Computed values

crystal, case, theory, remark, result
polar Pca2₁ HfO2 containing Y on 12.5% of cation sites together with compensating O-site vacancies on 3.12% of O sites, "(111) film at +2% biaxial strain, one quasi-random Hf28Y4O62 cell, uniform polarization reversal with oxygen crossing the cation planes, through Pbcm", r²SCAN+rVV10, -, transition-state cell volume normalized per cation site 34.07 Å^3; calculated electronic band gap (at the transition state) 3.8 eV
polar Pca2₁ HfO2 containing Nd on 6.25% of cation sites together with compensating O-site vacancies on 1.56% of O sites, "(111) film at 0% biaxial strain, one quasi-random Hf30Nd2O63 cell, uniform polarization reversal with the polar and spacer layers swapping roles", r²SCAN+rVV10, 4f levels left out, transition-state cell volume normalized per cation site 33.64 Å^3; calculated electronic band gap (at the transition state) 4.2 eV
layered hexagonal (held flat) Al0.75Sc0.25N with Be on 2.08% of the cation sites and O on 2.08% of the anion sites, "stress-free, one quasi-random Al35Sc12BeN47O cell", r²SCAN+rVV10, -, cell volume per cation 21.13 Å^3; unit-cell c/a ratio 1.256